{"compound": "Co-Sn compound Co3Sn4", "space_group": "R-3m", "system": "(0001) surface, 8.8 Å thick layer", "method": "r²SCAN", "E_surf [J m⁻²]": 0.76}
{"compound": "rhodium aluminum germanide RhAl6Ge2", "space_group": "P-62m", "system": "(10-10) surface, 11.6 Å thick layer", "method": "MS-B86bl", "remark": "doubtful: it includes the strain energy of another functional's geometry", "E_surf [J m⁻²]": 0.83}
{"compound": "Pd-Ni-Cu compound PdNiCu2", "space_group": "R-3m", "system": "(10-10) surface, 4.5 Å thick layer", "method": "HISS", "remark": "doubtful: it includes the strain energy of another functional's geometry", "E_surf [J m⁻²]": 1.38}
{"compound": "Hf-Al compound Hf2Al", "space_group": "I4/mcm", "system": "(100) surface, 16.9 Å thick layer", "method": "HSE06", "remark": "doubtful: it includes the strain energy of another functional's geometry", "E_surf [J m⁻²]": 2.18}
{"compound": "Ta-Nb-Pt compound Ta5Nb4Pt", "space_group": "P4/mmm", "system": "(110) surface, 9.3 Å thick layer", "method": "r2SCAN+SOC", "remark": "doubtful: it includes the strain energy of another functional's geometry", "E_surf [J m⁻²]": 2.37}
{"compound": "Pb2HgS2I2(010) surface", "space_group": "C2/m", "system": "4.4 Å thick layer", "method": "r²SCAN", "E_surf [J m⁻²]": 0.16}
{"compound": "titanium tantalum telluride TiTa2Te4", "space_group": "C2/m", "system": "(110) surface, 6.9 Å thick layer", "method": "optPBE-vdW", "remark": "doubtful: it includes the strain energy of another functional's geometry", "E_surf [J m⁻²]": 0.73}
{"compound": "Mg-Ru-In compound Mg2RuIn", "space_group": "P63/mmc", "system": "(0001) surface, 16.7 Å thick layer", "method": "r²SCAN", "E_surf [J m⁻²]": 0.98}
{"compound": "CuGeAsSe(11-20) surface", "space_group": "R3m", "system": "5.9 Å thick layer", "method": "r2SCAN+SOC", "remark": "doubtful: it includes the strain energy of another functional's geometry", "E_surf [J m⁻²]": 0.57}
{"compound": "Fe-Pd-Ni compound Fe2PdNi6", "space_group": "C2/m", "system": "(001) surface, 14.3 Å thick layer", "method": "MACE-MPA-0 (machine-learned potential)", "E_surf [J m⁻²]": 2.64}
{"compound": "AgBi2O3F(010) surface", "space_group": "P21/m", "system": "7.1 Å thick layer", "method": "r2SCAN+D4", "E_surf [J m⁻²]": 0.47}
{"compound": "Sm-Cu-Sn compound SmCu2Sn2", "space_group": "P4/nmm", "system": "(100) surface, 4.4 Å thick layer", "method": "r²SCAN", "remark": "doubtful: it includes the strain energy of another functional's geometry", "E_surf [J m⁻²]": 0.86}
{"compound": "yttrium nickel selenide Y5NiSe4", "space_group": "I4/m", "system": "(100) surface, 8.9 Å thick layer", "method": "PBEsol", "E_surf [J m⁻²]": 1.08}
{"compound": "CdSnZnO3", "space_group": "P21/m", "system": "(010) surface, 6.6 Å film", "method": "r²SCAN", "E_surf [J m⁻²]": 0.66}
{"compound": "Zr3NbN3", "space_group": "Cmcm", "system": "(001) surface, 11.5 Å film", "method": "SG4", "remark": "doubtful: it includes the strain energy of another functional's geometry", "E_surf [J m⁻²]": 1.79}
{"compound": "cesium sodium scandium hydride Cs2NaScH6", "space_group": "Fm-3m", "system": "(110) surface, 12.5 Å thick layer", "method": "HSE06", "E_surf [J m⁻²]": 0.28}
{"compound": "La-Ag-Al compound LaAg2Al2", "space_group": "P4/nmm", "system": "(100) surface, 11.0 Å thick layer", "method": "GAM", "remark": "doubtful: it includes the strain energy of another functional's geometry", "E_surf [J m⁻²]": 1.06}
{"compound": "magnesium lead sulfide MgPb6S7", "space_group": "C2/m", "system": "(001) surface, 9.1 Å thick layer", "method": "LAK", "remark": "doubtful: it includes the strain energy of another functional's geometry", "E_surf [J m⁻²]": 0.25}
{"compound": "PdAsO4(110) surface", "space_group": "I41md", "system": "4.6 Å thick layer", "method": "HSE06", "remark": "doubtful: it includes the strain energy of another functional's geometry", "E_surf [J m⁻²]": 0.34}
{"compound": "Sr-Cu compound Sr2Cu", "space_group": "Pnma", "system": "(010) surface, 6.4 Å thick layer", "method": "HSE06", "remark": "doubtful: it includes the strain energy of another functional's geometry", "E_surf [J m⁻²]": 0.49}
{"compound": "Sc-Au compound ScAu3", "space_group": "Pmmn", "system": "(001) surface, 10.0 Å thick layer", "method": "HSE06", "remark": "doubtful: it includes the strain energy of another functional's geometry", "E_surf [J m⁻²]": 1.06}
{"compound": "InSbTe2(10-10) surface", "space_group": "R-3m", "system": "7.7 Å thick layer", "method": "WC", "remark": "doubtful: it includes the strain energy of another functional's geometry", "E_surf [J m⁻²]": 0.42}
{"compound": "Pd-Ag-Sn compound Pd2AgSn", "space_group": "Fm-3m", "system": "(110) surface, 9.0 Å thick layer", "method": "PBEsol", "E_surf [J m⁻²]": 1.13}
{"compound": "zirconium telluride Zr2Te", "space_group": "C2/m", "system": "(100) surface, 7.6 Å thick layer", "method": "PET-OMat-S (machine-learned potential)", "E_surf [J m⁻²]": 0.68}